Calculated properties

Mg5Se3Te2 (R3m); MACE-MPA-0 (machine-learned potential); bulk elastic modulus: 44 GPa
CN6O (Pnma), pressure: 4 GPa; HSE06+D3(BJ) (remark: without LO-TO splitting); highest optical phonon frequency at Γ: 2380 cm^-1
ZrWVN2 (Cc); MACE-MPA-0 (machine-learned potential); volume: 12 Å³ per atom
C (Fd-3m), under biaxial strain of -3% in the (110) plane; DFT-PBEsol; strain energy Es: 42.50 meV atom⁻¹; mean in-plane normal stress in the tension-positive convention: -42.20 GPa
ordered SrPdMnSi0.5Ge1.5 (C2); DFT-PBEsol; net magnetic moment μ: 0.6 μB per atom
Ag2HgSiS4 (I-42m); optPBE-vdW; volume: 23 Å³ per atom
calcium cobalt copper oxide (CaCoCu2O4) (P4/mmm); DFT-HSE06 (remark: doubtful); volume: 12 Å³ per atom
10H-SiC (P3m1), -1% [0001] uniaxial strain; DFT-r2SCAN; avg. transverse strain εT: 0.085 %